Compound & Space group & Theory & Result \\
\hline
Co3 Fe1 Sc4 & I4/mmm, no. 139 & DFT-r2SCAN & a-axis length 4.382 angstrom; c lattice constant 12.37 angstrom; ρ 5.765 g/cm³; average nearest-neighbor distance 2.677 angstrom; shortest interatomic contact 2.673 angstrom \\
Hf1 Pt1 S2 Se2 & P3m1, no. 156 & r²SCAN+D3(BJ) & a-axis length 3.652 angstrom; c lattice constant 11.40 angstrom \\
B4 Fe3 Ni1 & Imm2, no. 44 & DFT-PBEsol & a-axis length 2.912 angstrom; b lattice parameter 2.912 angstrom; c lattice constant 14.66 angstrom; ρ 7.198 g/cm³; average nearest-neighbor distance 1.948 angstrom; average distance d_avg from Ni to the 7 nearest atoms 2.125 angstrom \\
Li1 Na1 Se2 Zn1 & C2/m, no. 12 & DFT-HSE06 & a-axis length 13.93 angstrom; b lattice parameter 4.079 angstrom; c lattice constant 9.986 angstrom; ρ 3.746 g/cm³; average nearest-neighbor distance 2.600 angstrom; conventional unit cell angle β 127.7 degrees \\